Simulation summary

| crystal | space group | case | method | remark | result |
|---|---|---|---|---|---|
| NbB2 | P6/mmm | substitutional Zr impurity at the Nb site (Zr_{Nb}) | PBEsol on r²SCAN geometries | not checked against measurements | solution energy of Zr relative to bulk Zr and bulk Nb -0.85 eV |
| m-phase HfO2(001) on an amorphous SiO2 layer | - | Hf atom (bonded to 5 O at 1.89 to 2.25 Å and 1 H at 2.01 Å; bonded to the added H; 1.2 Å into the monoclinic HfO2 from the interface) at interstitial H (charge -1; 0.4 Å into the monoclinic HfO2 from the interface) in a stack | HSE06 ΔSCF | atoms' shifts narrowly missed their lab check; one small model of the interface; the frozen core made Hf's shifts 21% too large in test molecules | Hf 4f core-level shift (CLS) referenced to the mean binding energy within the m-HfO2 in the absence of the defect -0.60 eV |